AlInAsSb in #25, at 1 GPa
functional: GGA-PBEsol
volume: 28 Å³/atom

PtHfGe in #186
functional: PET-MAD-S 1.6 (machine-learned potential)
volume: 18 Å³/atom

zirconium orthogermanate in #65
functional: r2SCAN0
calculated band gap: 4.3 eV

Sn3Ge2Pb in #119
functional: SevenNet-0 (machine-learned potential)
lowest optical phonon at the zone centre (negative if imaginary): 28.52 cm⁻¹

SnRhCo2Y2 in #12
functional: r²SCAN
remark: doubtful: it relaxed to a cell whose proportions differ from the given one's by over 8%
volume: 18 Å³/atom

Rh3Ca2As in #166
functional: GGA-PBEsol
phonon-limited resistivity at 300 K: 32 μΩ cm

TiV2Ir in F-43m
functional: GGA-PBEsol
elastic constant C44: 74.22 GPa
Drude plasma energy (mean over directions): 5.018 eV
resistivity times mean free path, ρλ (mean over directions): 10.07 10⁻¹⁶ Ω m²
Poisson's ratio (Hill average): 0.331
longitudinal speed of sound in a polycrystal: 5.790 km/s
transverse speed of sound in a polycrystal: 2.913 km/s

TiW2Ta in #12
functional: r²SCAN
density of states within about 0.2 eV of the Fermi level: 1.052 states/eV per atom
mean Fermi velocity: 4.636 10⁵ m/s
Drude plasma energy (mean over directions): 6.886 eV
resistivity times mean free path, ρλ (mean over directions): 5.936 10⁻¹⁶ Ω m²